DFT results

Q: What does PBE give for Sn2Ge3SeTe4 (Cm) (remark: doubtful: the gap is so narrow that the bands may be inverted)?
A: The hole mass (harmonic mean over directions) is 0.189 m_e.

Task: estimate the r2SCAN result for GaAl3Sb2As2 (Pm).
Answer: hole mass (harmonic mean over directions) 0.219 m_e, shear modulus (Hill average) 37.41 GPa, Young's modulus (Hill average) 93.88 GPa, energy of mixing from GaAl3Sb4 and GaAl3As4 in the Pm structure 27.16 meV/atom, Poisson's ratio (Hill average) 0.255 and Vickers hardness (empirical estimate) 5.650 GPa

Task: estimate the r2SCAN+D3(BJ) result for In2SeS (P6_3mc).
Answer: hole mass (harmonic mean over directions) 0.299 m_e

Q: What does rev-vdW-DF2 give for WMo3Te3S2Se3 (Pm)?
A: The hole mass (harmonic mean over directions) is 1.328 m_e and the energy of mixing from WMo3S5Se3 and WMo3Te5Se3 in the Pm structure is 15.68 meV/atom.